Formula	Symmetry	Theory	Total magnetic moment per atom [μB/atom]
monoclinic Ru3As2	P21/m, no. 11	r²SCAN+rVV10	0.00